Calculated properties

Task: estimate the DFT-HSE06 result for N₂SSc₃ (space group Immm).
Answer: formation energy per atom -1.9 eV per atom

Task: estimate the DFT-HSE06 result for AlInTe₂ (space group R3̄m) (remark: doubtful: it includes the strain energy of another functional's geometry).
Answer: formation energy per atom -0.4 eV per atom

Q: What does DFT-PBEsol give for La₃NOSe₂ (space group C2/m)?
A: The formation energy per atom is -2.3 eV per atom.

Task: estimate the PET-OMat-S (machine-learned potential) result for As₂Ni₂Sr (space group P3̄m1).
Answer: formation energy per atom -0.6 eV per atom

Task: estimate the DFT-PBEsol result for HZO (space group P2₁/m).
Answer: formation energy per atom -3.6 eV per atom

Task: estimate the r2SCAN+D3(BJ) result for AgCs₃O₂ (space group Ibam) (remark: doubtful: it includes the strain energy of another functional's geometry).
Answer: formation energy per atom -1.0 eV per atom

Q: What does AM05 give for Au₈MnSc₂Ti (space group I4/mmm) (remark: doubtful: it includes the strain energy of another functional's geometry)?
A: The formation energy per atom is -0.5 eV per atom.

Q: What does DFT-HSE06 give for MoO₂Y₂ (space group I4/mmm) (remark: not the ground state)?
A: The formation energy per atom is -1.9 eV per atom.

Task: estimate the DFT-r2SCAN result for GeSi₃Ta₄Zr₄ (space group I4mm).
Answer: formation energy per atom -0.7 eV per atom

Q: What does DFT-HSE06 give for AlGa₃P₃Sb (space group P3m1) (remark: doubtful: it includes the strain energy of another functional's geometry)?
A: The formation energy per atom is -0.4 eV per atom.

Task: estimate the vdW-DF2 result for lithium rubidium sulfate (space group F4̄3m).
Answer: formation energy per atom -2.0 eV per atom

Q: What does DFT-PBEsol give for AlB₂InP₄ (space group Pmm2)?
A: The formation energy per atom is -0.1 eV per atom.